compound & symmetry & theory & volume [Å³ per atom] \\
\hline
Co1 Mn1 O4 & Cmmm, No. 65 & r2SCAN & 8.9 \\
yttrium scandium gallium garnet (Y3Sc2Ga3O12) & - & r2SCAN & 12.2 \\
Li1 Lu1 Ni1 Sn1 & F-43m, No. 216 & r2SCAN+rVV10 & 16.3 \\
Nb1 Nd1 O6 Ti1 & Pna21, No. 33 & r2SCAN & 12.3 \\
O2 Tl1 Tm1 & R-3m, No. 166 & r2SCAN & 16.2 \\
MoSi2-type Ti2Zn & - & r2SCAN & 16.1 \\
Rb4Ta3SbO12 & R-3m & r2SCAN & 15.2 \\
Be2 Tc1 & Fd-3m, No. 227 & r2SCAN & 9.7 \\
CuTi2N3 & R-3m & r2SCAN & 10.8 \\
Na5H5B6O14 & P-1 & r2SCAN & 9.8 \\
O3 Sn1 Th1 & P4/nmm, No. 129 & r2SCAN+rVV10 & 15.8 \\
Cl2 I3 K1 & P21/m, No. 11 & r2SCAN+rVV10 & 36.4 \\